{"formula": "Li4NBr", "sg": "R-3m", "xc": "r2SCAN meta-GGA", "ΔE_f [eV/atom]": -0.96}
{"formula": "Nb3Mo3IrAl", "sg": "R3", "xc": "MACE-MPA-0 (machine-learned potential)", "ΔE_f [eV/atom]": -0.26}
{"formula": "La2Rh3Au", "sg": "R-3m", "xc": "DFT (PBEsol)", "ΔE_f [eV/atom]": -0.67}
{"formula": "CuAu-ordered CuGaS2", "sg": "P-4m2", "xc": "mBEEF", "ΔE_f [eV/atom]": -0.64}
{"formula": "RbInBr6", "sg": "P1", "xc": "revTPSS", "remark": "doubtful: it includes the strain energy of another functional's geometry", "ΔE_f [eV/atom]": -0.98}
{"formula": "GaAl4N2Sb3", "sg": "I-4m2", "xc": "r2SCAN meta-GGA", "ΔE_f [eV/atom]": -0.23}
{"formula": "BaBiSbO6", "sg": "P312", "xc": "DFT (PBEsol)", "ΔE_f [eV/atom]": -1.74}
{"formula": "Sr2MgAg", "sg": "R3m", "xc": "r²SCAN+SOC", "ΔE_f [eV/atom]": -0.11}
{"formula": "Sr2PtAl", "sg": "Amm2", "xc": "PET-MAD-S 1.6 (machine-learned potential)", "ΔE_f [eV/atom]": -0.68}
{"formula": "BaTiAs2O8", "sg": "C2/m", "xc": "SevenNet-l3i5+D3(BJ) (machine-learned potential)", "ΔE_f [eV/atom]": -2.10}
{"formula": "RuCuGa", "sg": "P4/nmm", "xc": "DFT (PBEsol)", "ΔE_f [eV/atom]": -0.12}
{"formula": "SnSTe", "sg": "F-43m", "xc": "LAK", "remark": "doubtful: it includes the strain energy of another functional's geometry", "ΔE_f [eV/atom]": -0.24}
{"formula": "CsNaSe", "sg": "P-6m2", "xc": "vdW-DF3-opt1", "ΔE_f [eV/atom]": -1.10}
{"formula": "WVSi2", "sg": "P-6m2", "xc": "DFT (PBEsol)", "ΔE_f [eV/atom]": -0.24}
{"formula": "Ti3S2Se4", "sg": "P-3m1", "xc": "TM", "remark": "doubtful: it includes the strain energy of another functional's geometry", "ΔE_f [eV/atom]": -1.26}
{"formula": "KInH2F4", "sg": "I422", "xc": "mBEEF", "ΔE_f [eV/atom]": -2.03}